Computed values

[r2SCAN meta-GGA] Ga4PAs2Sb (space group Pm): calculated maximum gap around the Fermi energy = 0.291 eV, calculated energy of the lowest unoccupied state relative to the highest occupied state = 0.291 eV